Formula & Space group & System & Method & Remark & Workfunction [eV] \\
\hline
C$_2$TaZr & P4/nmm, no. 129 & (001) surface plane, 9.1 Å film & r²SCAN+SOC & - & 3.16 \\
Hf$_2$S$_3$Te & - & Sb$_{Te}$ in a sheet, 1 in 6 & PBEsol & doubtful & 5.06 \\
RhRuTiZn & P4mm, no. 99 & (110) surface plane, 8.6 Å film & r²SCAN+SOC & - & 4.62 \\
HfInSc$_2$ & P4/mmm, no. 123 & (110) surface plane, 4.6 Å film & r2SCAN & - & 3.71 \\
Co$_2$Fe$_7$ & P$\bar{3}$m1, no. 164 & (10$\bar{1}$0) surface plane, 13.7 Å film & r2SCAN & - & 4.20 \\
C$_2$MoTaV & R3m, no. 160 & (11$\bar{2}$0) surface plane, 7.6 Å film & HISS+SOC & - & 3.84 \\
Co$_2$CsP$_2$ & I4/mmm, no. 139 & (100) surface plane, 5.5 Å film & LDA & - & 3.45 \\
MgTiZn & P4/nmm, no. 129 & (100) surface plane, 7.9 Å film & MS-B86bl & - & 3.37 \\
FeSiU & Pnma, no. 62 & (010) surface plane, 3.8 Å film & PBEsol & - & 4.29 \\
Ir2CoZn & - & (110) film, about 8 Å thick, with Ru for the outermost Co & LDA & doubtful & 5.21 \\
Pt6Ni5P & Immm & (001) surface, 11.5 Å film & r²SCAN+rVV10 & - & 5.31 \\
Cr$_5$Mo$_4$ & I4/mmm, no. 139 & (110) surface plane, 12.6 Å film & HSE06 & - & 4.82 \\
Au$_3$InSc$_4$ & R$\bar{3}$m, no. 166 & (11$\bar{2}$0) surface plane, 9.6 Å film & r2SCAN & - & 3.81 \\
AlNZr$_2$ & R$\bar{3}$m, no. 166 & (11$\bar{2}$0) surface plane, 8.0 Å film & r²SCAN+rVV10 & - & 3.32 \\
La3RuIn & P63/mmc & (10-10) surface, 19.5 Å film & r2SCAN & - & 2.96 \\
La$_2$RhSn$_4$ & Amm2, no. 38 & (110) surface plane, 8.1 Å film & PBEsol & - & 3.61 \\
AlIn$_2$N$_3$ & P$\bar{3}$m1, no. 164 & (11$\bar{2}$0) surface plane, 9.4 Å film & OFR2 & - & 4.50 \\
ZrPdAg & I4mm & (100) surface, 8.7 Å film & PBEsol & - & 4.06 \\
Hf$_2$InN & R3m, no. 160 & (11$\bar{2}$0) surface plane, 8.0 Å film & r²SCAN+SOC & - & 3.49 \\
half-Heusler HfRuSb & - & (110) surface plane, 4.4 Å film & TM & - & 4.06 \\
Ru$_7$Ta$_6$ & R$\bar{3}$m, no. 166 & (10$\bar{1}$1) surface plane, 13.1 Å film & WC & - & 3.85 \\
BaSrAu4 & P6/mmm & (11-20) surface, 9.5 Å film & PBEsol & - & 3.37 \\
As$_2$BaCrCu & I$\bar{4}$m2, no. 119 & (100) surface plane, 6.1 Å film & HSE06 & doubtful: the cells may differ in a second way, such as a distortion that only some of them made, so their differences needn't come from the stated change & 3.36 \\
Ca$_2$Pd$_3$Sc & P4/mmm, no. 123 & (110) surface plane, 9.5 Å film & r²SCAN+SOC & - & 3.10 \\
TiV$_5$ & - & (110)-cut slab, about 14 Å thick ({211} on the underlying cubic axes) & PBEsol & - & 3.94 \\
CaPZr & P4/nmm, no. 129 & (100) surface plane, 10.3 Å film & r²SCAN+SOC & - & 3.45 \\
MoRu$_2$ & P6$_3$/mmc, no. 194 & (0001) surface plane, 13.0 Å film & rMS-RPBEl & - & 4.42 \\
CaMgYZn & F$\bar{4}$3m, no. 216 & (110) surface plane, 10.4 Å film & LDA & - & 3.58 \\
Al$_2$Cu$_5$Si & I4/mmm, no. 139 & (100) surface plane, 5.6 Å film & HSE06 & - & 4.52 \\
TiMo2NbC4 & C2/m & (010) surface, 7.7 Å film & PBEsol & - & 4.17 \\
HfZrGe2 & Pmc21 & (110) surface, 9.4 Å film & r2SCAN & - & 3.22 \\
La6RhCo & R-3 & (11-20) surface, 10.1 Å film & HSE06 & - & 2.50 \\